DFT results

[hybrid DFT (HSE06)] rutile tin dioxide, Ga on the Sn site paired with Zn on the Sn site, charge -2, spin 1/2, about Cs symmetry, nucleus: Sn with 6 O at 1.99 to 2.11 Å, 3.71 Å from the atom with the most spin (remark: the isotropic part lacks core polarization): isotropic ¹¹⁹Sn hyperfine coupling a = 8.72 MHz, axial ¹¹⁹Sn hyperfine coupling b (A∥ = a + 2b) = -0.47 MHz
[PBEsol on HSE06 geometries] zinc-blende gallium arsenide (No. 216), Sn on the Ga site paired with H at an interstitial site, charge +1, spin 1/2, about C3v symmetry, nucleus: Sn with 4 As at 2.60 to 2.95 Å, part of the defect and with the most spin (remark: this charge is never the stable one; the isotropic part lacks core polarization): isotropic ¹¹⁹Sn hyperfine coupling a = -3319 MHz, axial ¹¹⁹Sn hyperfine coupling b (A∥ = a + 2b) = -214 MHz
[hybrid DFT (HSE06)] bixbyite In2O3 (Ia-3), C on O's site next to Sn on In's site, charge 0, spin 1/2, on the In site with 6 O at a mean 2.18 Å, about C1 symmetry, nucleus: Sn with 5 O at 2.09 to 2.16 Å and 1 C at 2.12 Å, part of the defect, 2.12 Å from the atom with the most spin (remark: the isotropic part lacks core polarization): isotropic ¹¹⁹Sn hyperfine coupling a = 532 MHz, axial ¹¹⁹Sn hyperfine coupling b (A∥ = a + 2b) = 7.80 MHz
[r²SCAN on HSE06 geometries] alpha-quartz SiO2 (P3221), Sn on Si's site next to interstitial Cu, charge +2, spin 1/2, about C1 symmetry, nucleus: Sn with 4 O at 1.86 to 2.00 Å, part of the defect, 2.98 Å from the atom with the most spin (remark: the isotropic part lacks core polarization): isotropic ¹¹⁹Sn hyperfine coupling a = 48.4 MHz, axial ¹¹⁹Sn hyperfine coupling b (A∥ = a + 2b) = -2.23 MHz
[DD-PBE0 on HSE06 geometries] cubic Y2O3 (Ia-3), Sn on Y's site, charge -2, spin 1/2, on the Y site with 6 O at a mean 2.28 Å, about C3 symmetry, nucleus: Sn with 3 O at 2.39 to 2.40 Å, part of the defect and with the most spin (remark: this charge is never the stable one; the isotropic part lacks core polarization): isotropic ¹¹⁹Sn hyperfine coupling a = 762 MHz, axial ¹¹⁹Sn hyperfine coupling b (A∥ = a + 2b) = -433 MHz